Compound; Symmetry; Case; Method; Remark; Result
triclinic GaLaGeO5; No. 2; -; r²SCAN; -; atomic volume 12.5 A^3/atom
monoclinic Cu2LaO4; No. 12; temperature: 300; HSE06; without scattering by spins, k-mesh untested; "κph at 300 K along the most thermally conductive direction, from the BTE at the HSE06 level 15.15 W m-1 K-1; Tr(κL)/3 of the isotope-pure crystal at 300 K from the phonon Boltzmann equation with HSE06 8.48 W m-1 K-1; a-axis lattice thermal conductivity at 300 K (BTE, HSE06) 15.15 W m-1 K-1; lattice thermal conductivity κb at 300 K from HSE06 BTE calculations 5.09 W m-1 K-1; lattice thermal cond. κ_latt ∥ c (T = 300 K, HSE06, Boltzmann eq.) 5.07 W m-1 K-1"
rhombohedral Bi2LaTe4I; No. 160; -; HSE06 with spin-orbit coupling; -; "HSE06 Rashba coefficient αR at the CBM 3.11 eV Å; overall single-axis fraction of the CBM spin texture (HSE06) 50 %; Eg^dir − Eg (HSE06+SOC) 0.00 eV; overall single-axis fraction of the VBM spin texture (HSE06) 50 %; valence-band-edge valley splitting calculated with HSE06 0.000 meV"
Cu2AgSnP7; P21/m; temperature: 300; derived from AMSET without the carriers' screening of phonons (r2SCAN's bands fitted to HSE06's, with spin-orbit coupling), and from the phonons' Boltzmann equation (r2SCAN); -; ZT_max (n-type, T = 600 K, κph scaled from 300 K) 1.70